DFT results

When polar orthorhombic (Pca21) ZrO2 with Ge on 3.12% of the cation sites and Ce on 3.12% of the cation sites (stress-free, one quasi-random Zr30GeCeO64 cell, lowest unconstrained path found for polarization reversal in 32 formula units) is calculated with DFT (PBEsol) (remark: not checked against measurements), the ferroelectric switching barrier is 15.3 meV per formula unit. When Mg and Zr co-doped wurtzite AlN (16.7% and 16.7% of cation sites, respectively) ((0001) film at +1% biaxial strain, one quasi-random Al32Mg8Zr8N48 cell, lowest unconstrained path found for polarization reversal in 48 formula units) is calculated with r²SCAN+rVV10 (remark: not checked against measurements), the ferroelectric switching barrier is 56.1 meV per formula unit. When polar orthorhombic (Pca21) Hf0.75Zr0.25O2 with Si on 6.25% of the cation sites (stress-free, one quasi-random Hf23Zr7Si2O64 cell, lowest unconstrained path found for polarization reversal in 32 formula units) is calculated with DFT (PBEsol) (remark: not checked against measurements; the path passes a structure below both polar states), the ferroelectric switching barrier is 9.2 meV per formula unit. When wurtzite ZnO with Ga on 8.33% of the cation sites and compensating vacancies on 4.17% of the cation sites (stress-free, one quasi-random Zn42Ga4O48 cell, lowest unconstrained path found for polarization reversal in 48 formula units) is calculated with DFT (PBEsol) (remark: not checked against measurements), the ferroelectric switching barrier is 44.3 meV per formula unit. When polar orthorhombic (Pca21) Hf0.5Zr0.5O2 with Mg on 6.25% of the cation sites and Ta on 12.5% of the cation sites (stress-free, one quasi-random Hf13Zr13Ta4Mg2O64 cell, lowest unconstrained path found for polarization reversal in 32 formula units) is calculated with HSE06 on r²SCAN+rVV10 geometries (remark: not checked against measurements), the ferroelectric switching barrier is 38.2 meV per formula unit. When polar orthorhombic (Pca21) HfO2 with Y on 6.25% of the cation sites and compensating vacancies on 1.56% of the O sites ((111) film at -2% biaxial strain, one quasi-random Hf30Y2O63 cell, lowest unconstrained path found for polarization reversal in 32 formula units) is calculated with DFT (PBEsol) (remark: not checked against measurements), the ferroelectric switching barrier is 33.3 meV per formula unit. We ran DFT (r2SCAN) on ferroelectric orthorhombic HfO2 (space group Pca21) with 1.56% of the anion sites occupied by S (stress-free, Hf32O63S cell, uniform polarization reversal with the polar and spacer layers swapping roles) (remark: not checked against measurements) and found that its ferroelectric switching barrier is 57.7 meV per formula unit, its total energy change on polarization reversal with the dopant configuration frozen is 20.1 meV per formula unit and its Psp (half the switching charge along c) is 51.1 μC cm⁻². When polar orthorhombic (Pca2_1) HfO2, Ca on 3.12% of cation sites, compensating O vacancies on 1.56% of O sites, uncompensated O vacancies on 3.12% of O sites (stress-free, one quasi-random Hf31CaO61 cell, uniform polarization reversal with the polar and spacer layers swapping roles) is calculated with HSE06 on r²SCAN+rVV10 geometries (remark: not checked against measurements), the ferroelectric switching barrier is 65.0 meV per formula unit. When Be and Ge co-doped wurtzite GaN (12.5% and 12.5% of cation sites, respectively) (stress-free, one quasi-random Ga36Be6Ge6N48 cell, uniform polarization reversal through the layered hexagonal structure) is calculated with DFT (PBEsol) (remark: not checked against measurements), the ferroelectric switching barrier is 435.3 meV per formula unit, the total energy change on polarization reversal with the dopant configuration frozen is 0.9 meV per formula unit and the Psp (half the switching charge along c) is 137.8 μC cm⁻². We ran DFT (r2SCAN) on polar orthorhombic (Pca21) HfO2 with Sc on 6.25% of the cation sites and compensating vacancies on 1.56% of the O sites ((001) film at -1% biaxial strain, one quasi-random Hf30Sc2O63 cell, uniform polarization reversal with the polar and spacer layers swapping roles) (remark: not checked against measurements) and found that its ferroelectric switching barrier is 72.3 meV per formula unit, its total energy change on polarization reversal with the dopant configuration frozen is 14.6 meV per formula unit and its Psp (half the switching charge along c) is 51.5 μC cm⁻². When polar orthorhombic (Pca21) Hf0.5Zr0.5O2 with Ca on 6.25% of the cation sites and compensating vacancies on 3.12% of the O sites ((001) film at 0% biaxial strain, one quasi-random Hf15Zr15Ca2O62 cell, uniform polarization reversal with the polar and spacer layers swapping roles) is calculated with DFT (PBEsol) (remark: not checked against measurements), the ferroelectric switching barrier is 55.9 meV per formula unit, the total energy change on polarization reversal with the dopant configuration frozen is 43.8 meV per formula unit and the Psp (half the switching charge along c) is 45.1 μC cm⁻². When Ti-alloyed polar Pca2₁ HfO2 with Ti on 12.5% of cation sites ((001) film at 0% biaxial strain, one quasi-random Hf28Ti4O64 cell, uniform polarization reversal through the tetragonal structure) is calculated with HSE06 on r²SCAN+rVV10 geometries (remark: not checked against measurements), the ferroelectric switching barrier is 51.7 meV per formula unit. When polar orthorhombic (Pca21) Hf0.25Zr0.75O2 with Sr on 3.12% of the cation sites and compensating vacancies on 1.56% of the O sites (stress-free, one quasi-random Zr24Hf7SrO63 cell, uniform polarization reversal with oxygen crossing the cation planes, through Pbcm) is calculated with r²SCAN+rVV10 (remark: not checked against measurements), the ferroelectric switching barrier is 135.2 meV per formula unit, the total energy change on polarization reversal with the dopant configuration frozen is 0.3 meV per formula unit and the Psp (half the switching charge along c) is 64.8 μC cm⁻². When polar orthorhombic (Pca21) ZrO2 with La on 6.25% of the cation sites and compensating vacancies on 1.56% of the O sites ((001) film at 0% biaxial strain, one quasi-random Zr30La2O63 cell, lowest unconstrained path found for polarization reversal in 32 formula units) is calculated with r²SCAN+rVV10 (remark: not checked against measurements), the ferroelectric switching barrier is 26.1 meV per formula unit. We ran DFT (PBEsol) on polar orthorhombic (Pca21) HfO2 with Sr on 3.12% of the cation sites and W on 3.12% of the cation sites (stress-free, one quasi-random Hf30SrWO64 cell, uniform polarization reversal with oxygen crossing the cation planes, through Pbcm) (remark: not checked against measurements) and found that its ferroelectric switching barrier is 158.7 meV per formula unit, its total energy change on polarization reversal with the dopant configuration frozen is 1.0 meV per formula unit and its Psp (half the switching charge along c) is 68.2 μC cm⁻². When polar orthorhombic (Pca21) Hf0.5Zr0.5O2 with Al on 6.25% of the cation sites and Ta on 6.25% of the cation sites ((001) film at 0% biaxial strain, one quasi-random Hf14Zr14Al2Ta2O64 cell, uniform polarization reversal through the tetragonal structure) is calculated with r²SCAN+rVV10 (remark: not checked against measurements; the tetragonal structure is distorted), the ferroelectric switching barrier is 41.7 meV per formula unit, the total energy change on polarization reversal with the dopant configuration frozen is 3.3 meV per formula unit and the Psp (half the switching charge along c) is 48.4 μC cm⁻².